Computed values

According to r²SCAN, tetragonal ScPdIn5 (P4/mmm, no. 123) has a mean Bader charge (Sc) of 1.39 e, a mean Bader charge (Pd) of -0.86 e and a mean Bader charge (In) of -0.11 e.

According to r2SCAN+rVV10, hexagonal Cs5CuP2 (P6_3/mmc, no. 194) has a mean Bader charge (Cs) of 0.66 e, a mean Bader charge (Cu) of -0.17 e and a mean Bader charge (P) of -1.56 e.